Sc5Pd4Zn intermetallic (P4/mmm), (110) facet, film thickness 4.6 Å
functional: optPBE-vdW
E_vac − E_F: 3.65 eV

(100)-oriented AlGa2N2P surface (Imm2), film thickness 8.5 Å
functional: GAM
remark: doubtful: it includes the strain energy of another functional's geometry
E_surf: 0.83 J/m^2

PtCu2Al (F-43m), (110) surface, 4.2 Å film
functional: WC
remark: doubtful: it includes the strain energy of another functional's geometry
E_surf: 1.83 J/m^2

(010)-oriented AlIn2BSb4 surface (Cm), film thickness 6.4 Å
functional: DFT-PBEsol
calculated band gap: 0.00 eV

MgLa2Co2 intermetallic (C2/m), (010) facet, film thickness 11.4 Å
functional: DFT-HSE06
remark: doubtful: it includes the strain energy of another functional's geometry
E_surf: 0.87 J/m^2

V4Rh4Co intermetallic (I4/mmm)
functional: MACE-MPA-0 (machine-learned potential)
elastic modulus C44: 110.1 GPa
ν_H: 0.348

Na2KSbCl6 (R3), Rb_Na defect (site 1 of 2), 1/8 substitution
functional: DFT-PBEsol
ΔE_sub: -0.11 eV

InSbSe3 (Cmc21), 2D form, 2-layer stack
functional: DFT (LDA)
ionization potential: 5.37 eV

CsInBr3 (Fm-3m), (110) surface, 8.0 Å film
functional: r2SCAN+rVV10
electron affinity: 3.81 eV

Ag2Cu3F8 (C2/m)
functional: DFT-r2SCAN
length of lattice vector a: 10.60 angstrom
cell parameter along the b axis: 5.865 angstrom
c: 5.759 angstrom
ρ_calc: 5.207 g cm⁻³
mean nearest-neighbor separation: 1.983 angstrom
lattice angle β of the conventional cell: 95.92 degrees

Nb2IrCo3 intermetallic (P63/mmc)
functional: MACE-MPA-0 (machine-learned potential)
elastic modulus C44: 67.76 GPa
ν_H: 0.344
v_L (polycrystal): 5.505 km/s
shear sound speed (polycrystalline): 2.682 km/s
θ_D from the mean sound velocity: 376.0 K

NaLaSe2 (R-3m), (11-20) surface, 13.0 Å film
functional: TASK
ionization potential: 4.66 eV

Fe2MgP2O8 (P1), Mg_i^0 defect, 26-atom supercell
functional: r2SCANh
calculated electronic gap between occupied and empty levels: 1.248 eV
total magnetic moment per cell: 14 μ_B
maximum local spin moment: 3.679 μ_B

V (Im-3m), Sn substituting for V, 1 in 32
functional: DFT (LDA)
remark: doubtful: it includes the strain energy of another functional's geometry
ΔE_sub: -0.21 eV

CoAl2 (Fm-3m)
functional: DFT-r2SCAN
V/N: 14.7 A^3/atom

strontium tantalum nitride Sr2TaN3 (C2/c)
functional: vdW-DF-cx
calculated maximum bandgap in the neighbourhood of the Fermi energy: 2.406 eV
calculated electronic gap between occupied and empty levels: 2.406 eV